DFT results

r2SCAN gives a (10-10)-oriented Pa2HfSiN2 surface [#194] a work function of 2.7 eV.

r2SCAN gives a (041)-oriented ZrNi2Be3 surface [#65] (non-spin-polarized) a work function of 4.2 eV.

r2SCAN predicts that the (221) surface of CsCl-type MgPd [Pm-3m] has a work function of 4.0 eV.

r2SCAN gives the (211) surface of Er2RuIr [P4/mmm] a work function of 3.2 eV.

PBEsol gives a (021)-oriented Zr3P surface [#62] a work function of 3.6 eV.

r2SCAN gives the (131) surface of Mn5B6 [Cmmm] a work function of 4.8 eV.

r2SCAN predicts that a (023)-oriented Hf3P surface [#63] has a work function of 4.1 eV.

r2SCAN predicts that a (110)-oriented Gd3MgO surface [#221] has a work function of 3.1 eV.